Computed values

[r²SCAN+rVV10] shorted FeCAP made of (001)-oriented Pca21 Hf0.5Zr0.5O2 and W(110) electrodes, 8 cation planes thick, ordered alloy, bcc W strained to fit the film, abrupt single-domain model, polarization counted from cubic fluorite, with Ru in place of the metal of the electrode's first plane at its top interface, polarized away from the top interface, at the interface that the polarization points away from (remark: not checked against measurements): areal density of Zr(film)–Ru(electrode) contacts = 10.1 per nm², smallest interatomic separation between film-side Zr and electrode-side Ru = 2.92 angstrom, mean contact distance d(Zr_film–Ru_electrode) = 3.29 angstrom